First-principles data

* YNiC$_{2}$ (Amm2), (010)-oriented surface, 9.0 Å film: LDA density of electronic states g(E) within roughly 0.2 eV on either side of the Fermi level 0.418 states/eV per atom